{"compound": "gaseous IrFCl2⁺", "system": "doublet, cation of: dichlorofluoroiridium", "method": "PBE0-D3(BJ)//ωB97X-D3(BJ)", "remark": "a ground state's spin is unsure", "electronic energy of the quartet relative to the doublet [eV]": -0.01}
{"compound": "SiC", "space_group": "P6₃mc, no. 186", "system": "substitutional Sn on the Si site at the (4,1) stacking fault on the (0001) plane, polytype 4H, Zhdanov indices listed towards the silicon face, defect charge 0, with respect to its h site in the unfaulted crystal", "method": "r2SCAN (VASP)", "remark": "not checked against measurements", "site energy (0.3 Å from the fault's middle towards the cation face, in cubic stacking) [eV]": 0.045, "site energy (2.2 Å from the fault's middle towards the anion face, in cubic stacking) [eV]": 0.042, "site energy (2.8 Å from the fault's middle towards the cation face, in hexagonal stacking) [eV]": 0.000, "site energy (4.7 Å from the fault's middle towards the anion face, in cubic stacking) [eV]": 0.040, "site energy (9.8 Å from the fault's middle towards the anion face, in cubic stacking) [eV]": 0.044}